r²SCAN on HSE06 geometries predicts that a vacancy of N next to interstitial H in β-Si3N4 in P63/m (charge -1, spin 1/2, on the N site with 3 Si at a mean 1.74 Å, about C1 symmetry, nucleus: N with 3 Si at 1.73 to 1.77 Å, 1.77 Å from the atom with the most spin) (remark: this charge is never the stable one; in a test radical the isotropic part was over 25% off the all-electron value) has an isotropic ¹⁴N hfcc of 38.4 MHz and a nitrogen-14 anisotropic hyperfine parameter (A∥ − a)/2 of 2.58 MHz.